Formula & Case & Method & Remark & Result \\
\hline
bare (10-10) surface of wurtzite ZnO & top Zn atom (originally bonded to 3 O) carrying 1 HCOO (the surface has 1 H on its O atoms), 1.34 nm² supercell & r2SCAN+rVV10 & - & Bader charge on Zn 1.33 e; combined Bader charge of the ligands -0.70 e; Zn atom outward displacement 0.34 Å; shortest Zn-surface bond distance, d_min 1.92 Å; number of bonds still linking the Zn atom to the surface 3 \\
zinc-blende Ge0.5Si0.5 & zinc at an interstitial site (Zn(i)) & r²SCAN & this charge state isn't settled & Bader charge on Zn for defect charge state q = +2 0.57 e; Bader charge on Zn for defect charge state q = 0 0.11 e \\